Calculations on Mn-doped Σ3 (112)[1-10] symmetric tilt grain boundary of fcc Rh (substitutional at the most open Rh site, one solute per 0.71 nm²) with r2SCAN (remark: this method missed its lab check) yield a segregation energy relative to a substitutional site in bulk Rh (negative = favorable segregation) of 0.01 eV.